Calculated properties

Cr2Zr (Fd-3m), keeping the TaCr2 lattice
functional: r2SCAN meta-GGA
remark: without LO-TO splitting
highest Γ-point phonon frequency: 405 cm^-1

GaCuNiLa (R3m)
functional: DFT (PBEsol)
remark: without LO-TO splitting
highest Γ-point phonon frequency: 237 cm^-1

SbBr3 (P-1), under an applied pressure of 2 GPa
functional: r2SCAN+D3(BJ)
remark: without LO-TO splitting
highest Γ-point phonon frequency: 220 cm^-1

CaSrNBr (R3m)
functional: PET-MAD-S 1.6 (machine-learned potential)
remark: without LO-TO splitting
highest Γ-point phonon frequency: 386 cm^-1